DFT results

When S on Si's site next to S on Si's site in diamond cubic Si (space group Fd-3m) (net spin 1 μB at charge +1 and 0 μB at charge 0) is calculated with r²SCAN (remark: depends on the cell's size; such barriers missed their lab check, and real ones can be far lower), the ΔE$_{b}$ for e⁻ capture (Marcus), initial charge state +1 is 0.16 eV.

When silver at the magnesium position ($\mathrm{Ag_{Mg}}$) in magnesium oxide MgO (space group Fm$\bar{3}$m) (N↑ − N↓ equivalent to 1 μB at q = +2 and 2 μB at q = +1) is calculated with DD-r2SCAN (remark: the carrier changes its orbital on the way; such barriers missed their lab check, and real ones can be far lower), the E$_{b}$ (Marcus), hole capture, q = +1 is 0.02 eV.